Calculated properties

Compound  Space group  Case  Method  Result
rutile germanium dioxide  -  Ir<sub>Ge</sub> center  HSE06  Ir–O nearest-neighbour bond length for charge +1 1.92 Å; off-center displacement of Ir (charge state +1) 0.01 Å; Ir–O nearest-neighbour bond length for charge 0 1.94 Å; off-center displacement of Ir (charge state 0) 0.01 Å; Ir–O nearest-neighbour bond length for charge -1 2.00 Å; off-center displacement of Ir (charge state -1) 0.00 Å
Pb2ZrTiO6  R3m  Ir on Ti's site  HSE06  Ir–O nearest-neighbour bond length for charge +1 1.84 Å; off-center displacement of Ir (charge state +1) 0.16 Å; Ir–O nearest-neighbour bond length for charge 0 1.98 Å; off-center displacement of Ir (charge state 0) 0.15 Å; Ir–O nearest-neighbour bond length for charge -1 2.03 Å; off-center displacement of Ir (charge state -1) 0.16 Å
tetragonal PbTiO3  P4mm  Ir on Pb's site  HSE06  Ir–O nearest-neighbour bond length for charge +3 1.90 Å; off-center displacement of Ir (charge state +3) 0.60 Å; Ir–O nearest-neighbour bond length for charge +2 1.88 Å; off-center displacement of Ir (charge state +2) 1.23 Å; Ir–O nearest-neighbour bond length for charge +1 1.95 Å; off-center displacement of Ir (charge state +1) 1.21 Å
polar orthorhombic hafnium oxide  Pca2<sub>1</sub>  Ir<sub>Hf</sub> center  HSE06  Ir–O nearest-neighbour bond length for charge -5 2.03 Å; off-center displacement of Ir (charge state -5) 1.29 Å